Calculated properties

| Compound | Symmetry | Theory | Result | experiment |
|---|---|---|---|---|
| InZrS2 | P63/mmc | r2SCAN meta-GGA | atomic volume 24.8 Å³/atom | - |
| lutetium arsenate | I41/a | PBE0 | magnetic moment per atom 0.00 μ_B/atom | - |
| LiNi2Ga3 intermetallic | P-3m1 | r2SCAN meta-GGA | magnetic moment per atom 0.00 μ_B/atom | - |
| PtGaAl intermetallic | F-43m | DFT (PBEsol) | atomic volume 17.1 Å³/atom | - |
| Na3Al3(BO3)4 | I-43d | r2SCAN meta-GGA | atomic volume 14.1 Å³/atom | - |
| K2Na3(CN2)2(N3) | P1 | r2SCAN meta-GGA | formation energy -0.42 eV/atom | - |
| rhodium(III) oxide | R-3c | HSE06 hybrid DFT | atomic volume 10.4 Å³/atom | - |
| PdIBr | P21/c | a calculation of effective masses (r²SCAN on HSE06+D3's structure, without spin-orbit coupling) | effective hole mass mh* along the direction of smallest mass 1.51 mₑ; effective hole mass mh* along the direction of largest mass 3.97 mₑ; vertical energy spacing from the valence band edge to the next band below 0.19 eV; minimum CB to CB+1 separation ΔE_min around the CBM 0.00 eV; closest approach in energy of the top valence band to the next lower band around the VBM 0.00 eV; r2SCAN max(me*, mh*) over all directions 3.97 mₑ | - |
| LaBiPo | P4/nmm | r²SCAN+rVV10 | calculated band gap 0.00 eV | - |
| sodium hexachloropalladate(IV) | R-3 | DD-RSH-CAM with spin-orbit coupling | calculated band gap 3.59 eV | - |
| KNaAs2Te4 | P1 | r²SCAN+rVV10 | mass per unit volume 4.28 g/cm^3; ΔE vs. competing phases 74 meV/atom; energy of cohesion 2.70 eV/atom | - |
| CuAu-type NaBi | - | vdW-DF-cx | mass per unit volume 6.83 g/cm^3; ΔE vs. competing phases -45 meV/atom; DOS(EF) 0.36 per eV per atom | density 6.65 g/cm³ (X-ray) |